formula & symmetry & theory & mean distance from W to its 6 nearest neighbours [Å] \\
\hline
CN5NbW5 & Pm, monoclinic & r2SCAN & 2.191 \\
S12W2Y5 & C2/m, monoclinic & r2SCAN & 2.417 \\
NbSSe5W2 & Cm, monoclinic & r2SCAN+D3(BJ) & 2.524 \\
SnWS3Se & C2/m & r2SCAN+D3(BJ) & 2.456 \\